DFT results

rhombohedral MgMn2B2O6 in R3
functional: r2SCAN+U
incompressibility: 134 GPa

hodgkinsonite (Zn2MnSiO6H2)
functional: r2SCAN+U
incompressibility: 85 GPa

hexagonal PtPrSb in P63mc
functional: r2SCAN
incompressibility: 96 GPa

orthorhombic InAg3Ba4 in Pmm2
functional: r2SCAN
incompressibility: 23 GPa

cubic Sn2Ba6NF in Fm-3m
functional: r2SCAN+rVV10
incompressibility: 37 GPa

Ba3Ca2Ag3 in Cmcm
functional: r2SCAN
incompressibility: 20 GPa

Ca3Cu2 in Cmc21
functional: r2SCAN+rVV10
incompressibility: 30 GPa

tetragonal Ir2YB2C in I4/mmm
functional: r2SCAN
incompressibility: 242 GPa

tetragonal Zn3MgBa2Ge4 in P-4m2
functional: r2SCAN
incompressibility: 58 GPa

orthorhombic SnPd2Y2 in Cmmm
functional: r2SCAN
incompressibility: 90 GPa

wurtzite LiCl
functional: r2SCAN
incompressibility: 26 GPa
expt.: LiCl (NaCl structure, Fm-3m): bulk modulus 29.68 GPa (ultrasonic)

triclinic C24H20N6O2 in P-1
functional: r2SCAN+rVV10
incompressibility: 16 GPa